Within PET-MAD-S 1.6 (machine-learned potential), Mg3Zn3S4Se2 (P3m1) (+1% uniaxial strain along [1-100]) is found to have a strain energy of 0.460 meV/atom and a uniaxial stress (+ tensile, − compressive) of 0.681 GPa. Within DFT (r2SCAN), thortveitite-type indium germanate (No. 12) ((100) plane strained biaxially by -3.6%) is found to have a strain energy of 21.40 meV/atom and a mean in-plane stress (negative in compression) of -7.143 GPa. Al1 In5 P4 Sb2 (No. 8) (uniaxial strain ε = -0.5% along [010]) was studied in DFT (PBEsol), where its strain energy equals 0.174 meV/atom and its uniaxial stress (+ tensile, − compressive) equals -0.398 GPa. Be1 Ca1 O2 (No. 122) ((001) plane strained biaxially by +1.5%) was studied in PET-OMat-S (machine-learned potential), where its strain energy equals 3.396 meV/atom and its mean in-plane stress (negative in compression) equals 3.618 GPa. B2 CoGa ([001] axis strained by +3.6%, remaining dimensions unchanged) was studied in PET-OMAD-S (machine-learned potential), where its strain energy equals 8.479 meV/atom and its uniaxial stress (+ tensile, − compressive) equals 6.153 GPa. Ag4 Au2 Ni1 Pt1 (No. 6) ((001) plane strained biaxially by +1.5%) was studied in EAM (force field), where its strain energy equals 4.552 meV/atom and its mean in-plane stress (negative in compression) equals 2.920 GPa. Within PET-OMAD-S+D3(BJ) (machine-learned potential), Ag1 Cd2 Ga1 S4 (No. 31) (uniaxial strain ε = -3.6% along [001]) is found to have a strain energy of 6.686 meV/atom and a uniaxial stress (+ tensile, − compressive) of -2.583 GPa. Co2 Fe5 Ni1 (No. 139) ((001) plane strained biaxially by -2%) was studied in DFT (r2SCAN) (remark: doubtful), where its strain energy equals 7.944 meV/atom. I1 K1 Ni1 O6 (No. 149) (uniaxial strain ε = +2.4% along [0001]) was studied in DFT (PBEsol), where its strain energy equals 0.927 meV/atom and its uniaxial stress (+ tensile, − compressive) equals 1.192 GPa. purple plague (AuAl2) (Fm-3m) (+2% biaxial strain in the (111) plane) was studied in MACE-MPA-0 (machine-learned potential), where its strain energy equals 8.980 meV/atom and its mean in-plane stress (negative in compression) equals 3.765 GPa. As1 Mn1 Mo1 (No. 215) (uniaxial strain ε = +0.75% along [110]) was studied in PET-OMat-S (machine-learned potential), where its strain energy equals 0.414 meV/atom and its uniaxial stress (+ tensile, − compressive) equals 1.145 GPa. Al1 Mo4 W1 (No. 12) ((001) plane strained biaxially by +1%) was studied in SevenNet-l3i5 (machine-learned potential), where its strain energy equals 2.557 meV/atom and its mean in-plane stress (negative in compression) equals 2.596 GPa.